Formula	Space group	Theory	Remark	Result	observed
MgCaSe2	Cmcm	r2SCAN with spin–orbit coupling	-	energy separation of the spin-split valence bands 0.00 meV; valence-band linear Rashba/Dresselhaus spin-splitting coefficient 0.00 eV Å; spin splitting of the conduction band 0.00 meV; SOC-induced spin-splitting parameter α (conduction band) 0.00 eV Å	-
Be2NpLiH8	P-3m1	DFT (r2SCAN)	-	effective density of states in the valence band at 300 K 3e+21 cm^-3; separation of the two highest valence bands in the VBM spin channel 0.00 eV; energy offset to the valence-band maximum of the other spin channel 2.29 eV	-
MoIn2Ba3O9	Immm	DFT (r2SCAN)	-	electron density-of-states effective mass 4.1 m_e; effective DOS Nc (T = 300 K) 2.1e+20 cm^-3; ΔE to next CB 0.02 eV; hole effective mass mp* 1.3 m_e; hole density-of-states effective mass 3.2 m_e; effective density of states in the valence band at 300 K 1.4e+20 cm^-3	-
Y6Rh5Ga	Immm	DFT (r2SCAN)	-	n(Y 4d) per atom summed over filled states 2.0; Y 4d-band center vs. EF (occupied states) -2.41 eV; n(Rh 4d) per atom summed over filled states 8.4; Rh 4d-band center vs. EF (occupied states) -2.40 eV; n(Ga 4s) per atom summed over filled states 1.2; Ga 4s-band center vs. EF (occupied states) -6.54 eV	-
Hf2MnAl3	R-3m	DFT (r2SCAN)	-	average volume of hafnium atoms by Bader partitioning 17.1 Å³; average volume of manganese atoms by Bader partitioning 18.8 Å³; average volume of aluminum atoms by Bader partitioning 16.2 Å³	-
CsYSiS4	P21	hybrid DFT (HSE06)	-	calculated Eg^dir 3.94 eV; calculated fundamental gap including spin–orbit effects 3.90 eV	CsYSiS4 (orthorhombic): band gap = 3.8 eV
PtRhTiMg	F-43m	DFT (r2SCAN)	-	L* 74; color coordinate a* 0.00; CIELAB yellow-blue coordinate b* -2; CIELAB chroma 2	-
Ga3Cu2La2	Cmcm	DFT (r2SCAN)	-	σ_abs/V for a small spherical nanoparticle in water at λ = 400–700 nm 16 μm²/μm³; σ_abs/V for a small spherical nanoparticle in water at λ = 700–1350 nm 6.2 μm²/μm³	-
InAu4Sr2Ge3	P-4m2	DFT (r2SCAN)	-	spectral width of the hyperbolic regime 0.00 eV; interband ε2 averaged over 800–2500 nm 30	-
C15H12BF4N3O	P-1	r2SCAN+rVV10	-	electron effective mass along a direction 2° from [1−1−1] 1.8 m_e; electron effective mass along a direction 20° from [101] 12 m_e	-
Y2ScSb2	P4/mbm	r2SCAN+rVV10	-	calculated energy gap 0.00 eV	-
IrBi6O12	R-3	hybrid DFT (HSE06)	-	calculated Eg^dir 1.57 eV	-
AlGaV4N2	P-6m2	DFT (r2SCAN)	-	log-log slope of magnetic moment versus volume 5.65; bulk modulus B 163 GPa	-
Sn2RhMg	Cmcm	DFT (r2SCAN)	metallic, and in good metals electrons carry most of the heat	K/G 2.33; speed of longitudinal sound waves 4.46 km/s; shear sound velocity 2.33 km/s; average speed of sound 2.61 km/s; Debye temperature 284 K; minimum phonon thermal conductivity 0.68 W/mK	-
FeSeS	P21/c	r2SCAN with spin–orbit coupling	-	energy separation of the spin-split valence bands 0.00 meV; valence-band linear Rashba/Dresselhaus spin-splitting coefficient 0.00 eV Å; spin splitting of the conduction band 0.00 meV; SOC-induced spin-splitting parameter α (conduction band) 0.00 eV Å	-
PtVTi2C	P4/mmm	DFT (r2SCAN)	-	bulk modulus B 203 GPa	-